First-principles data

* monoclinic Tl₃Cs₂I₄Br (space group C2/m): HSE06 hybrid DFT formation energy per atom -1.21 eV atom⁻¹
* LaIr2Zn2B (space group P4/mmm), Ba substituting for La, 1 in 4: GGA-PBEsol DOS within ~0.4 eV of EF 0.313 states/eV per atom